DFT results

At the r2SCAN+rVV10 level, CeP₂O₆F₂ (P3̄m1) shows an electric field gradient (EFG) Vzz at cerium nuclei of 13.5 ×10²¹ V/m², a Ce-site field-gradient asymmetry parameter of 0.00, an electric field gradient (EFG) Vzz at phosphorus nuclei of 5.91 ×10²¹ V/m², a P-site field-gradient asymmetry parameter of 0.00, an electric field gradient (EFG) Vzz at oxygen nuclei of 8.85 ×10²¹ V/m² and an O-site field-gradient asymmetry parameter of 0.15.
According to r2SCAN, Mg₃Pt₂Ag (Cmmm) has an electric field gradient (EFG) Vzz at silver nuclei of 2.92 ×10²¹ V/m² and an Ag-site field-gradient asymmetry parameter of 0.31.
According to r2SCAN, Hf₅NbRh₄ (P4/mmm) has an electric field gradient (EFG) Vzz at niobium nuclei of 11.0 ×10²¹ V/m², a Nb-site field-gradient asymmetry parameter of 0.00, a modulus of the niobium nuclear quadrupole coupling e²Qq/h of 85.4 MHz and a frequency of the uppermost Nb NQR line of 14.2 MHz.
According to r2SCAN+rVV10, K₂TiPoS₂ (Cmcm) has an electric field gradient (EFG) Vzz at potassium nuclei of -1.36 ×10²¹ V/m², a K-site field-gradient asymmetry parameter of 0.82, a modulus of the potassium nuclear quadrupole coupling e²Qq/h of 1.98 MHz, a frequency of the uppermost K NQR line of 1.10 MHz, an electric field gradient (EFG) Vzz at titanium nuclei of 4.46 ×10²¹ V/m² and a Ti-site field-gradient asymmetry parameter of 0.33.